Simulation summary

optB86b-vdW run on bilayer of HfSSe (Se-Hf-S from the bottom) on HfSe₂ in AbC BaC stacking, stacking written from the bottom layer up, anion sites capitalized, lattice mismatch fully accommodated by strain (remark: not checked against measurements) finished: absolute VBM position (referenced to the vacuum above) = -5.581 eV, CB edge position vs. top vacuum level = -5.212 eV
r2SCAN run on substitutionally Al-doped w-CdSe (P6_3mc), Al on 6.25% of the Cd sites, 1.1×10²¹ cm⁻³, ordered neutral dopants, r2SCAN+rVV10 lattice parameters of the pristine host, spin-orbit coupling neglected (remark: not checked against measurements) finished: Fermi energy referenced to the CBM (RBA, dopant-free host, same electron density) = 1.498 eV, Fermi-level DOS of the undoped crystal in the rigid-band approximation (RBA) at the same electron density n = 2.2e+21 per eV per cm³
PBEsol run on monoclinic (P21/c) Hf₀.₅Zr₀.₅O₂ with Se on 1.56% of the anion sites, cell and ions relaxed to zero stress, single Hf₁₆Zr₁₆O₆₃Se SQS cell (remark: not checked against measurements) finished: relative energy (polar Pca2_1 phase = 0) = -59.6 meV per formula unit
r2SCAN run on rutile tin dioxide [P4₂/mnm], Au at the Sn position, total spin moment of 1 μB in the 0 charge state and 2 μB in the -1 charge state (remark: the spin is unsure; one charge would lose its carrier to a band; such values missed their lab check) finished: structural relaxation energy of the q = 0 state from the atomic positions of the q = -1 state = 0.87 eV, HR factor, q = 0, starting at the q = -1 geometry = 16, effective phonon energy ħΩ in charge state 0, along the 0/-1 configuration coordinate = 46 meV, effective phonon energy ħΩ in charge state -1, along the 0/-1 configuration coordinate = 44 meV, emission bandwidth at 0 K for hole capture by a center of charge -1 = 0.46 eV
DD-PBE0 on HSE06 geometries run on 4H-silicon carbide [P6₃mc], Ag at the Si position, 4H polytype, charge -2, spin 1/2, on the hexagonal site of Si, about C1 symmetry, nucleus: C with 4 Si at 1.87 to 1.90 Å, 2.91 Å from the atom with the most spin finished: A_iso(¹³C) = 12.0 MHz, b(¹³C) (where A∥ = a + 2b) = 5.70 MHz, ∫(ρ↑ − ρ↓) dV over the atom's Voronoi cell = 0.048 electrons
rev-vdW-DF2 run on Al(CH3)3Cl adsorbed on Rh(100) finished: Bader net charge Q_ads = -0.19 e, work-function difference between the surface with and without the adsorbate, one adsorbate per 1.16 nm² = -0.58 eV, highest harmonic vibrational frequency of the adsorbate = 3022 cm-1
r2SCAN run on W atom dissolved interstitially in amorphous Mo₂C, inserted into the largest voids, then relaxed, average over sites (remark: a learned potential made the glass) finished: QTAIM charge of W at the saddle point of the hop with the smallest migration barrier = 0.67 e, Bader volume of W at the transition state of the easiest hop = 15.0 Å^3, magnetic moment on W at the transition state for the lowest-energy-barrier hop = 0 μ_B, nearest-neighbor distance of W at the saddle point of the lowest-barrier hop = 2.14 Å
HSE06 run on m-hafnium oxide, N–Nb defect pair (N_O–Nb_Hf), charge +1, spin 1/2, on the O site with 3 Hf at a mean 2.08 Å, about C1 symmetry, nucleus: O with 3 Hf at 2.17 to 2.27 Å and 1 Nb at 2.20 Å, 2.85 Å from the atom with the most spin (remark: this charge is never the stable one) finished: ¹⁷O principal hyperfine coupling constant (smallest in magnitude) = -3.92 MHz, oxygen-17 hyperfine interaction tensor eigenvalue with the middle absolute value = -4.09 MHz, ¹⁷O HFC principal value Aii (greatest in magnitude) = -15.6 MHz, core contribution to the ¹⁷O Fermi contact term = 2.89 MHz
r2SCAN run on WC-type tantalum nitride, V_Ta-mediated Zr_Ta diffusion, path: the lowest for long-range travel (remark: a rival form or path lies close; not checked against measurements) finished: ΔVm (> 0 if the migration barrier rises under compression) = 3.1 Å^3, rate of change of the diffusion barrier with equibiaxial tensile strain in the (001) plane = -207 meV/%, lowest (signed) strain coefficient of the migration energy among orientations, under uniaxial tension along [100] = -137 meV/%, upper limit over orientations of the slope of hopping barrier versus tensile strain, uniaxial loading along [100] = 40 meV/%
r2SCAN on r2SCAN+rVV10 geometries run on TiSi₂O₆ glass, reaction Si-O + NH3 → Si-NH2 + H-O of one molecule with one Si-O bond, single reaction site chosen for low E_product, 1.61 Å bond, first shell of attacked Si: 4 O, of leaving O: 1 Si and 1 Ti, θ(Si–O–Ti) = 159° (remark: barely checked against measurements; a learned potential made the glass; other bonds change too; probably about 0.2 eV too low, to judge by coupled cluster on molecules; the search is unsure in glasses with a metal; the highest of 3 saddles; includes a lasting rearrangement of the glass) finished: energy of the transition state with respect to the separated reactants (free molecule and glass) = 0.29 eV
r2SCAN with half a core hole run on amorphous phase of In-Ga-Zn-O with 10:1:1 cation stoichiometry, O atom (neighbours In at 2.05 Å (which has 4 O), Zn at 2.08 Å (5 O), In at 2.20 Å (6 O), In at 2.26 Å (6 O); 1.77 Å from the defect) at an O vacancy (charge +2; the missing O was bonded to 4 In; nearest metals In at 2.0 Å, In at 2.2 Å, In at 2.3 Å, In at 2.3 Å and Ga at 3.4 Å), broadening of 1 eV, energy axis shifted so the ZnO peak matches experiment (remark: not checked against measurements; a learned potential made the glass) finished: O K-edge absorption cross section at the 1st of 3 peaks = 0.92 Mb, σ_abs at O K-edge peak 2 of 3 = 1.07 Mb, photoabsorption cross-section σ at the 3rd of 3 O K-edge peaks = 0.41 Mb
r2SCAN run on gallium phosphide, Si–Si defect pair (Si_Ga–Si_Ga), charge +1, C2v symmetry, local vibrational mode: the 3rd highest of 6, shared by the defect's Si and Si (remark: a nearby empty level may soften the modes too much) finished: vibrational frequency in the harmonic approximation = 447 cm-1, vibrational wavenumber in the harmonic approximation using a cell with 64 sites and a single k point = 452 cm-1, harmonic frequency with ³⁰Si replacing ²⁸Si at both Si sites of the defect = 439 cm-1
r2SCAN ΔSCF run on zinc selenide, Cl–vacancy defect pair (Cl_Se–V_Zn), charge -1, atom: Zn with 3 Se at 2.43 to 2.44 Å and 1 Cl at 2.48 Å, 2.5 Å from the defect (remark: such values missed their lab check, which had only other elements) finished: Zn 2p core-level shift relative to the perfect crystal = 0.07 eV, initial-state Zn 2p binding-energy shift with respect to the pristine crystal = -0.09 eV, final-state contribution to the Zn 2p core-level shift relative to the perfect crystal = 0.16 eV
binary-encounter-Bethe (BEB) theory on Hartree-Fock orbitals with an ωB97M-V threshold run on gaseous GaMe3(OH2), name: aquatrimethylgallium (remark: this method missed its lab check) finished: total electron-impact ionization cross section at the peak = 14.6 Å²
RPBE ΔSCF on r2SCAN+rVV10 geometries run on clean (110) surface of molybdenum, surface Mo atom (bonded to 10 Mo, and to C and Si of the adsorbate; 0.2 Å above the adsorbate-free surface's top heavy atom; one of 2 alike) beside reacted SiMe3F (split into C2H6FSi (on Mo) and CH3 (on Mo)), adsorbed at a surface density of 0.89 × 10¹⁴ per cm² (remark: its lab check passed, but had no case like this; other products may be lower) finished: Mo 3d5/2 binding energy (referenced to the Fermi level, calibrated to one measured line) = 227.80 eV, Mo 3d5/2 core-level shift with respect to the substrate line = -0.10 eV
RPBE//rev-vdW-DF2 run on AlI₃(ads) → AlI₂(ads) + I(ads) over I-precovered (4.9 per nm²) Al/Ir-terminated IrAl(110), lateral cell area: 1.02 nm² finished: transition-state destabilization relative to the clean surface, both energies referenced to the gas (positive = less stable) = 3.51 eV